Crystal & Space group & Method & Remark & Fractional change in magnetic moment per fractional change in volume & Bulk modulus B [GPa] \\
\hline
monoclinic Dy2Fe12P7 & Pm & r²SCAN & 4f moments left out & 1.74 & 125 \\
monoclinic CaVSiO5 & C2/c & r2SCAN+U & - & 0.29 & 138 \\
tetragonal La5Zn2Sn & I4/mcm & r²SCAN & - & 2.27 & 42.5 \\
tetragonal Eu2VO4(SO4) & I-4m2 & r²SCAN & - & 0.02 & 94.4 \\
tetragonal Ti4ZnAl3 & P4/mmm & r²SCAN & - & 1.10 & 118 \\
orthorhombic ZrMnIr & Imma & r²SCAN & - & 1.10 & 179 \\
rhombohedral MnCu4Zn3 & R-3m & r²SCAN & - & 0.39 & 127 \\
monoclinic La2CuGe2 & C2/m & r²SCAN & - & 1.05 & 69.4 \\
tetragonal Fe4CuAl5 & P4/mmm & r²SCAN & - & 2.21 & 120 \\
tetragonal LaMgFeAl2 & P4/mmm & r²SCAN & - & 1.86 & 62.6 \\
FeNi2 & C2/m & r²SCAN & - & 0.51 & 200 \\
tetragonal Zr4TiZn5 & P4/mmm & r²SCAN & - & 11.7 & 113 \\